compound  symmetry  method  remark  formation enthalpy [eV per atom]  expt.
SrBaTeBr2  P2/m  HSE06+D3(BJ)  -  -2.4  -
Hf6CNO  P312  DFT-PBEsol  -  -1.3  -
RuTi2Zr  P4/mmm  RPA@r²SCAN  -  -0.3  -
NiRhIrHf  Pmmm  DFT-HSE06  doubtful: it includes the strain energy of another functional's geometry  -0.8  -
Al4InP2Sb3  Cm  DFT-PBEsol  -  -0.2  -
LiAg2AsTe4  I-4  DFT-r2SCAN  -  -0.2  -
MoWTaHf  Pmmm  DFT-PBEsol  -  0.0  -
Ag2SrS2  I4/mmm  DFT-PBEsol  -  -0.8  -
NiCu2SiSe4  Fmm2  SevenNet-0 (machine-learned potential)  -  -0.3  -
Zn5CdS4Te2  P3m1  DFT-PBEsol  -  -0.6  -
Ta3Nb3Ru2  I4mm  DFT-HSE06  -  -0.3  -
ScBaTe3  C2/m  DFT (LDA)  doubtful: it includes the strain energy of another functional's geometry  -1.2  -
Ca3Mg3In2  P-62m  DFT-PBEsol  -  -0.2  -
WMgO4  P2_1/c  DFT-r2SCAN  doubtful: two programs disagree under PBEsol  -2.5  WMgO4 (P2/c): formation enthalpy = -366.3 kcal/mol (298 K)
ZnYAlCa  P4mm  LAK  doubtful: it includes the strain energy of another functional's geometry  -0.3  -
Pt2Zn2Si  P-3m1  r²SCAN+SOC  -  -0.5  -
Bi2Ba2O2S3  C2/m  TPSS  doubtful: it includes the strain energy of another functional's geometry  -1.6  -
TiSiC2  P-4m2  SCAN+rVV10  -  -0.2  -
ZnCaSr  P4/nmm  DFT-HSE06  -  -0.1  -
Ta2ZnCaN2O4  I-42m  BLYP  doubtful: it includes the strain energy of another functional's geometry  -2.0  -
AlIn2BP4  Amm2  SCAN  doubtful: it includes the strain energy of another functional's geometry  -0.2  -
TiAg2CdS4  I-4  PET-OMat-S (machine-learned potential)  -  -0.7  -
NiRh2Ta  P4/mmm  DFT-PBEsol  -  -0.5  -
HgLiI3  C2/m  PET-OMat-S+D3(BJ) (machine-learned potential)  -  -0.9  -
In4AsPSb2  Cm  BEEF-vdW  -  -0.1  -
MoB3  R-3m  PET-OMat-S (machine-learned potential)  -  -0.3  -
MoZrS4  Pmmn  DFT-HSE06  doubtful: it includes the strain energy of another functional's geometry  -1.1  -
Bi2V2Nb3Ti  I4mm  DFT-PBEsol  -  0.1  -
PdCo2Mn  P4mm  PET-OMat-S (machine-learned potential)  -  0.0  -
AuRu2Sc3  Cmmm  r²SCAN+rVV10  -  -0.8  -
AlRh5CoMo  Pmmm  DFT-HSE06  -  -0.4  -
AgCuCdGeSeS3  P1  DFT-PBEsol  -  -0.4  -